Calculated properties

Task: estimate the LDA result for InB3N4 (P-43m).
Answer: Hill shear modulus 160.6 GPa, Young's modulus (Voigt–Reuss–Hill average) 407.6 GPa, C11 483.3 GPa, C12 200.5 GPa and C44 174.8 GPa

Task: estimate the LDA result for Sn2Sb2Te5 (P-3m1).
Answer: Hill shear modulus 27.90 GPa, Young's modulus (Voigt–Reuss–Hill average) 68.91 GPa, C11 85.81 GPa, C12 21.93 GPa, C13 30.41 GPa and C33 56.85 GPa

Task: estimate the MACE-MPA-0 (machine-learned potential) result for ClLa2N (R-3m).
Answer: Hill shear modulus 31.60 GPa, Young's modulus (Voigt–Reuss–Hill average) 81.19 GPa, C11 104.3 GPa, C12 44.42 GPa, C13 37.95 GPa and C33 115.8 GPa

Q: What does PET-MAD-S 1.6 (machine-learned potential) give for Cl6FrPt (R-3m)?
A: The Hill shear modulus is 3.38 GPa, the Young's modulus (Voigt–Reuss–Hill average) is 9.60 GPa, the C11 is 27.08 GPa, the C12 is 16.42 GPa, the C13 is 13.70 GPa and the C33 is 37.65 GPa.

Task: estimate the PET-OMAD-S (machine-learned potential) result for NbSc2Se8Ta (C2).
Answer: Hill shear modulus 30.76 GPa, Young's modulus (Voigt–Reuss–Hill average) 80.26 GPa, ν_VRH 0.305, polycrystalline longitudinal sound velocity 4.191 km/s, aggregate shear-wave velocity VS 2.221 km/s and Debye characteristic temperature from elastic data 263.4 K

Q: What does PBEsol give for LaHfSbO6 (P312)?
A: The Hill shear modulus is 54.73 GPa, the Young's modulus (Voigt–Reuss–Hill average) is 144.8 GPa, the C11 is 252.5 GPa, the C12 is 127.3 GPa and the C13 is 94.26 GPa.

Task: estimate the PET-MAD-S 1.6 (machine-learned potential) result for GaIn3NSb3 (R3m).
Answer: Hill shear modulus 17.26 GPa, Young's modulus (Voigt–Reuss–Hill average) 46.53 GPa, C11 69.65 GPa, C12 43.15 GPa, C13 32.86 GPa and C33 105.7 GPa

Q: What does PET-OMat-S (machine-learned potential) give for antiperovskite Co3NPd?
A: The Hill shear modulus is 87.71 GPa, the Young's modulus (Voigt–Reuss–Hill average) is 229.6 GPa, the C11 is 331.6 GPa, the C12 is 134.1 GPa, the C44 is 81.05 GPa and the ν_VRH is 0.309.

Task: estimate the PET-MAD-S 1.6 (machine-learned potential) result for MoSiTi (Ima2).
Answer: Hill shear modulus 114.5 GPa, Young's modulus (Voigt–Reuss–Hill average) 280.0 GPa, ν_VRH 0.223, polycrystalline longitudinal sound velocity 7.053 km/s, aggregate shear-wave velocity VS 4.212 km/s and Debye characteristic temperature from elastic data 566.0 K

Task: estimate the PET-OMat-S (machine-learned potential) result for Ti3RhCo2 (P4/mmm).
Answer: Hill shear modulus 47.50 GPa, Young's modulus (Voigt–Reuss–Hill average) 129.5 GPa, C11 207.7 GPa, C12 108.8 GPa, C13 148.7 GPa and C33 205.1 GPa

Q: What does PET-OMat-S (machine-learned potential) give for LiAg2NbSe3S (Cm)?
A: The Hill shear modulus is 8.73 GPa, the Young's modulus (Voigt–Reuss–Hill average) is 22.38 GPa, the frequency of the highest optical mode at Γ in the computed cell is 405.3 cm⁻¹, the energy relative to the composition-weighted average of LiAg2NbSe4 and LiAg2NbS4 in their P-42m forms is -1.171 meV per atom, the ν_VRH is 0.281 and the polycrystalline longitudinal sound velocity is 2.649 km/s.

Task: estimate the MACE-MPA-0+D3(BJ) (machine-learned potential) result for HfLu2N2O4Zr (C2).
Answer: Hill shear modulus 83.69 GPa, Young's modulus (Voigt–Reuss–Hill average) 216.8 GPa, ν_VRH 0.296, polycrystalline longitudinal sound velocity 5.606 km/s, aggregate shear-wave velocity VS 3.020 km/s and Debye characteristic temperature from elastic data 428.2 K

Q: What does PET-OMat-S (machine-learned potential) give for Ga2HgSe2Te2 (C2)?
A: The Hill shear modulus is 16.86 GPa, the Young's modulus (Voigt–Reuss–Hill average) is 42.10 GPa, the ν_VRH is 0.249, the polycrystalline longitudinal sound velocity is 2.935 km/s, the aggregate shear-wave velocity VS is 1.697 km/s and the Debye characteristic temperature from elastic data is 179.5 K.

Q: What does Stillinger-Weber (force field) give for Cd6S7Zn (R3m)?
A: The Hill shear modulus is 41.18 GPa, the Young's modulus (Voigt–Reuss–Hill average) is 102.4 GPa, the C11 is 125.4 GPa, the C12 is 38.40 GPa, the C13 is 35.37 GPa and the C33 is 128.3 GPa.

Q: What does LDA+U give for Co2P2SSe (P21)?
A: The Hill shear modulus is 134.3 GPa, the Young's modulus (Voigt–Reuss–Hill average) is 320.1 GPa, the frequency of the highest optical mode at Γ in the computed cell is 460.0 cm⁻¹, the energy relative to the composition-weighted average of CoPSe and CoPS in their P213 forms is 15.14 meV per atom, the ν_VRH is 0.192 and the polycrystalline longitudinal sound velocity is 7.581 km/s.

Task: estimate the PET-OMat-S (machine-learned potential) result for C4CaNi4Sr3 (I-42m).
Answer: Hill shear modulus 24.76 GPa, Young's modulus (Voigt–Reuss–Hill average) 67.76 GPa, frequency of the highest optical mode at Γ in the computed cell 762.0 cm⁻¹, energy relative to the composition-weighted average of CaNiC and SrNiC in their P42/mmc forms 6.673 meV per atom, ν_VRH 0.369 and polycrystalline longitudinal sound velocity 5.086 km/s

Q: What does PBEsol give for chalcopyrite CdSb2Si?
A: The Hill shear modulus is 24.24 GPa, the Young's modulus (Voigt–Reuss–Hill average) is 62.83 GPa, the C11 is 74.93 GPa, the C12 is 39.41 GPa and the C13 is 41.21 GPa.

Task: estimate the PBEsol result for As5GaIn6Sb2 (R3m).
Answer: Hill shear modulus 25.24 GPa, Young's modulus (Voigt–Reuss–Hill average) 65.27 GPa, C11 90.76 GPa, C12 36.01 GPa, C13 30.14 GPa and C33 98.65 GPa

Task: estimate the PET-OMAD-S (machine-learned potential) result for BiO8VY2 (I-4m2).
Answer: Hill shear modulus 41.57 GPa, Young's modulus (Voigt–Reuss–Hill average) 112.0 GPa, C11 201.8 GPa, C12 59.88 GPa, C13 81.48 GPa and C33 266.9 GPa

Task: estimate the PBEsol result for CrF5Li2O (Cm).
Answer: Hill shear modulus 16.50 GPa, Young's modulus (Voigt–Reuss–Hill average) 43.59 GPa, maximum spin magnetic moment on a single atom 0.845 μB, ν_VRH 0.321, polycrystalline longitudinal sound velocity 4.660 km/s and aggregate shear-wave velocity VS 2.393 km/s

Q: What does PET-MAD-S 1.6 (machine-learned potential) give for BaCuF3 (Pm-3m)?
A: The Hill shear modulus is 14.64 GPa, the Young's modulus (Voigt–Reuss–Hill average) is 41.20 GPa, the C11 is 110.8 GPa, the C12 is 55.28 GPa, the C44 is 9.26 GPa and the ν_VRH is 0.407.

Q: What does SevenNet-0 (machine-learned potential) give for F8SnSr2 (C2/m)?
A: The Hill shear modulus is 19.02 GPa, the Young's modulus (Voigt–Reuss–Hill average) is 50.89 GPa, the ν_VRH is 0.338, the polycrystalline longitudinal sound velocity is 4.358 km/s, the aggregate shear-wave velocity VS is 2.158 km/s and the Debye characteristic temperature from elastic data is 283.4 K.

Q: What does MEAM (force field) give for MnFeCo2Ni8 (Fmm2)?
A: The Hill shear modulus is 81.24 GPa, the Young's modulus (Voigt–Reuss–Hill average) is 213.2 GPa, the frequency of the highest optical mode at Γ in the computed cell is 310.8 cm⁻¹, the energy relative to the composition-weighted average of FeCoNi4 and MnCoNi4 in their Pmm2 forms is 5.406 meV per atom, the ν_VRH is 0.312 and the polycrystalline longitudinal sound velocity is 5.866 km/s.

Task: estimate the PET-MAD-S 1.6 (machine-learned potential) result for GaAlB2N4 (Cm).
Answer: Hill shear modulus 178.9 GPa, Young's modulus (Voigt–Reuss–Hill average) 440.8 GPa, ν_VRH 0.232, empirical-model Hv 27.02 GPa, polycrystalline longitudinal sound velocity 10.74 km/s and aggregate shear-wave velocity VS 6.348 km/s